Computed values

BEEF-vdW predicts that O$_{4}$RuSi (#65) has an atomic volume of 9 A^3/atom. r2SCAN gives CdK$_{2}$P$_{2}$Rb$_{2}$ (#166) a Debye temperature from elastic constants of 169.9 K.